First-principles data

Q: What does DFT (r2SCAN) give for CaSc2Ni9 intermetallic (space group R-3m, rhombohedral)?
A: The volume per atom is 13 Å³ per atom.

Q: What does DFT (r2SCAN) give for Ba5In2Ga intermetallic (space group Pbam, orthorhombic)?
A: The mean net atomic charge of Ba from Bader analysis is 0.98 e, the mean net atomic charge of In from Bader analysis is -1.60 e and the mean net atomic charge of Ga from Bader analysis is -1.70 e.

Q: What does r2SCAN+rVV10 shifted to the HSE06 gap give for CsYCdSe3 (space group Cmcm)?
A: The refractive index n along [100] at λ = 589 nm is 2.48, the b-axis refractive index at 589 nm is 2.35 and the refractive index for 589 nm light polarised parallel to the c-axis is 2.51.

Task: estimate the DFT (r2SCAN) result for ordered YPt2Ge1.5Si0.5 (space group P-4m2, tetragonal).
Answer: unscreened intraband plasma energy 4.88 eV, smallest principal value of unscreened ħω_p 3.74 eV, energy of the lowest plasmon mode 17.86 eV, −ε′/ε″ (633 nm) 0.08, percentage of solar radiation absorbed by an opaque slab 44 % and visible light transmittance of a 10 nm film 37 %